According to band alignment in G0W0 (on r2SCAN's bands), the (01-18) surface of CuPt-ordered Ga0.5Al0.5As has a quasiparticle ionisation energy (IE) from G_0W_0 of 6.04 eV and a depth of the G0W0 conduction band minimum below the vacuum level at the most stable surface of 4.06 eV.
According to band alignment in G0W0 (on r2SCAN's bands), the (100) surface of Ge4TeSe3 (Pmn21) has a quasiparticle ionisation energy (IE) from G_0W_0 of 5.02 eV and a depth of the G0W0 conduction band minimum below the vacuum level at the most stable surface of 4.20 eV.
At the band alignment in G0W0 (on r2SCAN's bands) level, the (100) surface of TbBi2O4Br (P4/mmm) (remark: 4f levels left out) shows a quasiparticle ionisation energy (IE) from G_0W_0 of 6.26 eV and an EA (G0W0) of 3.59 eV.
At the band alignment in G0W0 (on r2SCAN's bands) level, the (0001) surface of BiSb3S6 (R3m) shows a quasiparticle ionisation energy (IE) from G_0W_0 of 6.35 eV and a depth of the G0W0 conduction band minimum below the vacuum level at the most stable surface of 5.49 eV.
According to band alignment in G0W0 (on r2SCAN's bands), the (0001) surface of Te4O9 (R-3, No. 148) has a quasiparticle ionisation energy (IE) from G_0W_0 of 8.02 eV and a depth of the G0W0 conduction band minimum below the vacuum level at the most stable surface of 3.80 eV.
At the band alignment in G0W0 (on r2SCAN's bands) level, the (001) surface of bismuth magnesium oxide Bi2MgO4 (C2/m, No. 12) shows a quasiparticle ionisation energy (IE) from G_0W_0 of 6.45 eV and a depth of the G0W0 conduction band minimum below the vacuum level at the most stable surface of 2.93 eV.
At the band alignment in G0W0 (on r2SCAN's bands) level, the (11-1) surface of Cd2Si2AsP3 (C2, No. 5) shows a quasiparticle ionisation energy (IE) from G_0W_0 of 6.08 eV, an EA (G0W0) of 4.08 eV, a G0W0 driving force for photocatalytic hydrogen evolution at pH 7 of -0.05 eV, a G0W0 driving force for oxygen evolution at pH 7 of 0.82 eV and a lower of the G0W0 driving forces for HER and OER on the most stable facet at pH 7 of -0.05 eV.
At the band alignment in G0W0 (on r2SCAN's bands) level, the (20-1) surface of KAgBi2O4 (C2/m) shows a quasiparticle ionisation energy (IE) from G_0W_0 of 4.17 eV and a depth of the G0W0 conduction band minimum below the vacuum level at the most stable surface of 0.94 eV.
According to band alignment in G0W0 (on r2SCAN's bands), the (0001) surface of silver mercury iodide Ag2HgI2 (R-3m, No. 166) has a quasiparticle ionisation energy (IE) from G_0W_0 of 7.27 eV and a depth of the G0W0 conduction band minimum below the vacuum level at the most stable surface of 4.88 eV.
According to band alignment in G0W0 (on r2SCAN's bands), the (011) surface of Cs2PbO2 (P-1) has a quasiparticle ionisation energy (IE) from G_0W_0 of 4.09 eV and a depth of the G0W0 conduction band minimum below the vacuum level at the most stable surface of 0.70 eV.
According to band alignment in G0W0 (on r2SCAN's bands), the (100) surface of strontium bismuth oxide SrBi2O4 (C2/m, No. 12) has a quasiparticle ionisation energy (IE) from G_0W_0 of 5.80 eV and an EA (G0W0) of 1.61 eV.
According to band alignment in G0W0 (on r2SCAN's bands), the (110) surface of BiO2 (bismuth tetroxide) (C2/c, No. 15) has a quasiparticle ionisation energy (IE) from G_0W_0 of 6.52 eV, an EA (G0W0) of 4.01 eV, a G0W0 driving force for photocatalytic hydrogen evolution at pH 7 of 0.02 eV, a G0W0 driving force for oxygen evolution at pH 7 of 1.26 eV and a lower of the G0W0 driving forces for HER and OER on the most stable facet at pH 7 of 0.02 eV.
At the band alignment in G0W0 (on r2SCAN's bands) level, the (100) surface of sodium aluminum telluride NaAlTe3 (P21/c, No. 14) shows a quasiparticle ionisation energy (IE) from G_0W_0 of 6.04 eV and a depth of the G0W0 conduction band minimum below the vacuum level at the most stable surface of 3.88 eV.
According to band alignment in G0W0 (on r2SCAN's bands), the (100) surface of Dy3SbO3 (C2/m, No. 12) (remark: about 0.5 eV more on a face of like energy; 4f levels left out) has a quasiparticle ionisation energy (IE) from G_0W_0 of 3.41 eV, an EA (G0W0) of 2.03 eV, a VBO relative to Si (G_0W_0, lowest-energy facet, positive for a VBM below that of Si) of -2.53 eV and a lower of the G0W0 electron and hole injection barriers from silicon of -2.53 eV.
At the band alignment in G0W0 (on r2SCAN's bands) level, the (11-20) surface of HgInPSe (R3m, No. 160) shows a quasiparticle ionisation energy (IE) from G_0W_0 of 5.97 eV and a depth of the G0W0 conduction band minimum below the vacuum level at the most stable surface of 5.38 eV.
At the band alignment in G0W0 (on r2SCAN's bands) level, the (20-1) surface of Y2Br3 (yttrium sesquibromide) (C2/m, No. 12) shows a quasiparticle ionisation energy (IE) from G_0W_0 of 4.41 eV and a depth of the G0W0 conduction band minimum below the vacuum level at the most stable surface of 3.03 eV.
According to band alignment in G0W0 (on r2SCAN's bands), the (110) surface of ordered Mg0.5Cd0.5S (I-42d, No. 122) has a quasiparticle ionisation energy (IE) from G_0W_0 of 7.73 eV and a depth of the G0W0 conduction band minimum below the vacuum level at the most stable surface of 3.87 eV.
At the band alignment in G0W0 (on r2SCAN's bands) level, the (102) surface of bismuth oxide Bi4O7 (P-1, No. 2) (against: water) shows a quasiparticle ionisation energy (IE) from G_0W_0 of 6.97 eV, an EA (G0W0) of 4.59 eV, a G0W0 driving force for photocatalytic hydrogen evolution at pH 7 of -0.56 eV, a G0W0 driving force for oxygen evolution at pH 7 of 1.71 eV and a minimum band-edge margin for straddling the water redox potentials at neutral pH at the G₀W₀ level of -0.56 eV.
At the band alignment in G0W0 (on r2SCAN's bands) level, the (211) surface of Pr2Sn2O7 (praseodymium stannate) (Fd-3m, No. 227) (remark: a learned potential puts a cut that couldn't be used 0.40 J/m² lower; 4f levels left out) shows a quasiparticle ionisation energy (IE) from G_0W_0 of 7.53 eV and a depth of the G0W0 conduction band minimum below the vacuum level at the most stable surface of 2.55 eV.
At the band alignment in G0W0 (on r2SCAN's bands) level, the (110) surface of ZnCN2 (zinc cyanamide) (I-42d, No. 122) shows a quasiparticle ionisation energy (IE) from G_0W_0 of 8.28 eV.
At the band alignment in G0W0 (on r2SCAN's bands) level, the (0001) surface of Lu2Se2S (R-3m, No. 166) shows a quasiparticle ionisation energy (IE) from G_0W_0 of 7.66 eV and a depth of the G0W0 conduction band minimum below the vacuum level at the most stable surface of 4.94 eV.
According to band alignment in G0W0 (on r2SCAN's bands), the (010) surface of gallium aluminum arsenide GaAl2As3 (Cc, No. 9) has a quasiparticle ionisation energy (IE) from G_0W_0 of 6.20 eV and a depth of the G0W0 conduction band minimum below the vacuum level at the most stable surface of 3.82 eV.
According to band alignment in G0W0 (on r2SCAN's bands), the (110) surface of ordered ZnSe0.25S0.75 (P-43m, No. 215) (against: ZnSe) has a quasiparticle ionisation energy (IE) from G_0W_0 of 7.19 eV, an EA (G0W0) of 3.80 eV, a G0W0 conduction band offset relative to ZnSe of 0.24 eV, a G0W0 valence band offset (hole barrier) from ZnSe of 0.33 eV and a G0W0 limiting barrier height from ZnSe of 0.24 eV.
According to band alignment in G0W0 (on r2SCAN's bands), the (100) surface of MgBe2Te3 (Cmc21) has a quasiparticle ionisation energy (IE) from G_0W_0 of 6.65 eV and a depth of the G0W0 conduction band minimum below the vacuum level at the most stable surface of 2.90 eV.